DFT results

The recoil ejection of SiCl from the surface of Si0.5Ge0.5(100)-2×1 passivated with one chlorine atom per dimer atom (T = 0 K, supercell area 1.22 nm², one trajectory following a 7.69 eV outward normal recoil of the whole SiCl species, with its Si atom 2.03 Å deeper than the topmost atom and 3 Si–Ge bonds to the surface) was studied in r2SCAN molecular dynamics, where its SiCl height at 12.38 fs relative to its initial position equals 0.58 Å, its SiCl height at 24.25 fs relative to its initial position equals 1.07 Å, its SiCl height at 37.85 fs relative to its initial position equals 1.53 Å, its SiCl height at 54.86 fs relative to its initial position equals 2.00 Å, its SiCl height at 74.87 fs relative to its initial position equals 2.50 Å and its SiCl height at 98.87 fs relative to its initial position equals 3.04 Å. β-Si3N4(0001) with 6.0 NH2 and 6.0 NH per nm², after adsorbing 0.7 HCl per nm² (1.50 nm² cell) was studied in HSE06//r2SCAN+rVV10, where its E_HOMO of the slab (vs. vacuum level) equals -5.68 eV and its lowest empty electronic level of the slab, measured from vacuum equals -1.04 eV. The reaction O-H* + SiMe2(C2H4CF3)(NMe2) → O-SiMe2(C2H4CF3)* + HNMe2 (SiMe2(C2H4CF3)(NMe2) = (dimethylamino)dimethyl(3,3,3-trifluoropropyl)silane) on amorphous SiO2 with 4.1 OH per nm² (1.45 nm² cell, gas at 10 Pa) was studied in transition-state theory on optB88-vdW//r2SCAN+rVV10 (remark: r2SCAN+rVV10 missed its lab check on sticking probabilities; one patch of a glass that a learned potential made; the saddle may be that of another motion; the slab has a lower form), where its k_B T² d ln k/dT for the reaction from the adsorbed state at 250 °C equals 0.69 eV, its log k (base 10, k in s⁻¹) for the surface reaction from the adsorbed state at 250 °C equals 5.0, its log10 k_r (reverse reaction, k_r in s⁻¹) at 250 °C equals -0.1 and its log10 of the reactive uptake coefficient at 250 °C equals -1.9. Within rev-vdW-DF2, *SiBr3 → *SiBr2 + *Br on t-WSi2(112) (tetragonal phase, Si-terminated) (remark: this method missed its lab check; the saddle has no imaginary mode on a rigid slab; the saddle is mainly another motion than the bond's breaking) is found to have an energy barrier for the surface reaction from the adsorbed initial state of 0.10 eV.